Compound & Symmetry & Case & Method & Remark & Result \\
\hline
Sc₄NiCu₂Ga intermetallic & R3̄m, no. 166 & (112̄0) facet, 4.5 Å film & r²SCAN & - & DOS within ~0.2 eV of EF 0.941 states/eV per atom \\
HfPdSi₂ (hafnium palladium silicide) & Pmc2₁, no. 26 & (010) facet, 20.9 Å film & r2SCAN+rVV10+SOC & - & DOS within ~0.2 eV of EF 0.528 states/eV per atom \\
Ba2NiZn & R3m & (11-20) surface, 6.5 Å film & r²SCAN & - & DOS within ~0.2 eV of EF 0.861 states/eV per atom \\
Nb₂Co₂In intermetallic & P4/mbm, no. 127 & (100) facet, 10.5 Å film & MS0 & - & DOS within ~0.2 eV of EF 0.835 states/eV per atom \\
LuAu3 & - & (100) film, about 7 Å thick & GGA-PBEsol & doubtful & DOS within ~0.2 eV of EF 0.367 states/eV per atom \\
Ti₃AuAl₂ intermetallic & Cmmm, no. 65 & (010) facet, 11.7 Å film & r²SCAN & - & DOS within ~0.2 eV of EF 1.157 states/eV per atom \\
Au₂Bi₂InSb & - & (112̄0) surface slab, about 9 Å thick (on the ordered crystal's own axes) & optB86b-vdW & doubtful & DOS within ~0.2 eV of EF 0.504 states/eV per atom \\
TlFeSe₂ (thallium iron selenide) & C2/m, no. 12 & - & HSE & not the ground state; doubtful & DOS within ~0.2 eV of EF 0.314 states/eV per atom \\
Mn₂FeCo intermetallic & R3m, no. 160 & - & GGA-PBEsol & - & DOS within ~0.2 eV of EF 1.492 states/eV per atom; ⟨vF⟩ 2.598 10⁵ m/s; spin polarization around the Fermi energy 3.68 %; largest on-site spin moment 0.905 Bohr magnetons \\
FeCo₃Pd₃ intermetallic & Imm2, no. 44 & - & r²SCAN & - & DOS within ~0.2 eV of EF 0.643 states/eV per atom; spin polarization around the Fermi energy -60.36 %; largest on-site spin moment 3.105 Bohr magnetons \\
TaNi₂Ga intermetallic & Fm3̄m, no. 225 & (110) facet, 8.4 Å film & r²SCAN & - & DOS within ~0.2 eV of EF 0.673 states/eV per atom \\
Ti₅In₂Sb (titanium indium antimonide) & I4/mmm, no. 139 & - & r2SCAN+SOC & - & DOS within ~0.2 eV of EF 0.803 states/eV per atom \\